a-Ta₂O₅ slab with 4.7 surface OH per nm², inhibitor layer of butylphosphonic acid (bound by BuPO3H2 + OH* → PC4H10O3* + H2O), 1.27 nm² cell, 0.8 molecules per nm²; r2SCAN+rVV10 (remark: one patch of a glass that a learned potential made; sensitive to the site; the slab has a lower form); fraction of the surface covered by the molecules' van der Waals spheres 0.32; diameter of the widest opening 7.5 Å; mean height of the molecules' top atoms above the surface 1.8 Å
a-HfO₂ slab with 6.7 surface OH per nm², inhibitor layer of (dimethylamino)trimethylsilane (bound by SiMe3(NMe2) + H* → SiC3H9* + C2H7N), 1.19 nm² cell, 0.8 molecules per nm²; r2SCAN+rVV10 (remark: one patch of a glass that a learned potential made; sensitive to the site); fraction of the surface covered by the molecules' van der Waals spheres 0.25; diameter of the widest opening 9.0 Å; mean height of the molecules' top atoms above the surface 3.9 Å